Calculated properties

DFT-HSE06 run on Ba₂V₃MoO₄F₁₇ [P1] finished: theoretical band gap Eg = 5.11 eV